Q: What does r2SCAN give for Si: silicon with 1 As and 1 B added, and 1 Si removed, in charge state −1, structure 78688b?
A: The energy change from the start is -1.08 eV.

Q: What does r2SCAN give for HfO2: polar orthorhombic HfO2 with 5 H added, in charge state +1, structure 84aa35?
A: The energy change from the start is -0.08 eV.